monoclinic Ag3F8 (P2_1/c, monoclinic), (10-1) surface plane by DFT-r2SCAN → surface energy per unit area 0.24 J m-2
hexagonal CoIr (P-6m2, hexagonal), (10-10) surface plane by DFT-r2SCAN → surface energy per unit area 2.37 J m-2
triclinic LiGeTe2 (P-1, triclinic), (012) surface plane by r²SCAN+rVV10 (remark: perhaps lowered by a distortion) → surface energy per unit area 0.46 J m-2
LiCdBi (F-43m), (331) surface by r²SCAN+D4 → surface energy per unit area 0.44 J m-2
orthorhombic Hf3PtC2 (Cmcm, orthorhombic), (170) surface plane by DFT-r2SCAN → surface energy per unit area 1.66 J m-2
orthorhombic Er3Ni4Ge4 (Immm, orthorhombic), (011) surface plane, NSP calculation by DFT-r2SCAN → surface energy per unit area 1.64 J m-2
rhombohedral MgNbO3 (R3c, rhombohedral), (10-17) surface plane by DFT-r2SCAN → surface energy per unit area 1.32 J m-2
hexagonal ZrTiCrMn3 (P6_3mc, hexagonal), (20-23) surface plane by DFT-r2SCAN → surface energy per unit area 2.13 J m-2